Simulation summary

[r2SCAN] Pd3GeBi2 (space group Cmc21): ΔH_f = -0.33 eV atom⁻¹
[r2SCAN] Sr2MgAg3Sn4 (space group P-4m2): mean Bader charge on strontium atoms = 1.42 e, mean Bader charge on magnesium atoms = 1.50 e, mean Bader charge on silver atoms = -0.62 e, mean Bader charge on tin atoms = -0.62 e
[r2SCAN] TaPt3Cu (space group C2/c): average Bader volume of Ta = 12.0 Å^3, average Bader volume of Pt = 17.3 Å^3, average Bader volume of Cu = 10.8 Å^3
[r²SCAN+U] KIn2PuI6 (space group R3): E_VBM − E_VBM(opposite spin) = 0.07 eV, spin splitting between the conduction band edges = 1.75 eV
[r2SCAN] KAs4O6(N3) (space group P6/mmm): electric field gradient V_zz at K = 0.94 ×10²¹ V/m², η_Q(K) = 0.00, unsigned quadrupole coupling constant (QCC) of K = 1.36 MHz, highest-frequency K NQR line = 0.682 MHz, electric field gradient V_zz at As = -26.1 ×10²¹ V/m², η_Q(As) = 0.00
[r²SCAN+rVV10 shifted to the HSE06 gap] LaAgTe2 (space group P-42_1m): n_⊥c (λ = 589 nm) = 3.50, refractive index n_c at 589 nm = 3.43
[r2SCAN] Ag3Ga3Al2 (space group C2/m): electronic density of states at the Fermi level N(E_F) = 0.28 per eV per atom
[r²SCAN+rVV10] NdSb (space group Fm-3m): number of 5d electrons per neodymium atom in filled states = 2.1, number of 5s electrons per antimony atom in filled states = 1.5, normalized first moment of the occupied Sb 5s projected density of states about E_F = -8.82 eV, number of 5p electrons per antimony atom in filled states = 3.8, normalized first moment of the occupied Sb 5p projected density of states about E_F = -1.98 eV
[r2SCAN] CaNiRuAs2 (space group I-4m2): mean Bader charge on calcium atoms = 1.44 e, mean Bader charge on nickel atoms = 0.05 e, mean Bader charge on ruthenium atoms = -0.22 e, mean Bader charge on arsenic atoms = -0.63 e
[r²SCAN+rVV10] Sc2Te3 (space group R-3m): theoretical smallest direct gap = 1.37 eV, theoretical energy gap including spin-orbit interaction = 0.43 eV
[r2SCAN] Ca2Pd3Ge2 (space group C2/m): mean atomic volume = 19.6 Å^3/atom
[r2SCAN] Zr3Co2Ga4 (space group C2/m): electric field gradient V_zz at Co = 3.09 ×10²¹ V/m², η_Q(Co) = 0.74, unsigned quadrupole coupling constant (QCC) of Co = 31.4 MHz, highest-frequency Co NQR line = 6.34 MHz